{"formula": "Ge(110), each top Ge atom capped by one H, after adsorption of 8.8 H nm⁻²", "case": "removal of one surface atom as GeH4(g), simulation cell with a 1.36 nm² cross-section parallel to the surface", "xc": "HSE06//r2SCAN+rVV10", "remark": "not checked against measurements; a rebuilt layer, which a real surface needn't reach; an upper bound", "energy required for removal at the least strongly held site found, any ligands being taken from the surface [eV]": 1.09}